formula & space group & theory & remark & magnetic moment [Bohr magnetons per atom] \\
\hline
SrCaAgF5 & P212121 & DFT (r2SCAN) & - & 0.0 \\
GaCu5O3S & Cmc2_1, #36 & r2SCAN+rVV10 & - & 0.0 \\
HoCu2O4 & C2/c & hybrid DFT (HSE06) & 4f moments left out & 0.0 \\
Sr2GeO3 & P-3, #147 & DFT (r2SCAN) & - & 0.0 \\
TaMgSbO6 & P-42_1m, #113 & r2SCAN+rVV10 & - & 0.0 \\
Ni2InAlO5 & P21 & r2SCAN+U & - & 0.1 \\
In2PtPdRh2Sb2 & P2/m, #10 & r2SCAN+rVV10 & - & 0.0 \\
La7B & Cmcm, #63 & DFT (r2SCAN) & the magnetic order is undecided & 0.1 \\
Sn2Ge2Sb5 & P6/mmm, #191 & r2SCAN+rVV10 & - & 0.0 \\
GaHgTeSeBr & Cm, #8 & r2SCAN+rVV10 & - & 0.0 \\
SrGePN3 & P2_1, #4 & DFT (r2SCAN) & - & 0.0 \\
MgTi2Au & P4/nmm & DFT (r2SCAN) & - & 0.0 \\
CoYSr2O5 & P2_1/c, #14 & r2SCAN+U & - & 0.0 \\
Sn4As2Se & P-3m1, #164 & r2SCAN+rVV10 & - & 0.0 \\
RuTiNi2Cl12 & P312, #149 & r2SCAN+U+rVV10 & the magnetic order is undecided & 0.1 \\
VMg7O8 & P4/mmm, #123 & r2SCAN+U & - & 0.0 \\
CoPdZn2 & Fm-3m & DFT (r2SCAN) & - & 0.0 \\
SrReO3 & Pnma & DFT (r2SCAN) & - & 0.0 \\
CdGeMoO6 & P3, #143 & DFT (r2SCAN) & - & 0.0 \\
Co2MnB4 & Immm, #71 & DFT (r2SCAN) & - & 0.0 \\
AuRuO3 & C2/m & DFT (r2SCAN) & - & 0.0 \\
MoAu4O4 & P2_1/c, #14 & DFT (r2SCAN) & the magnetic order is undecided & 0.0 \\
Ga2Zn2O5 & C2/m, #12 & DFT (r2SCAN) & - & 0.0 \\
monoclinic HfO2 & P21/c & DFT (r2SCAN) & - & 0.0 \\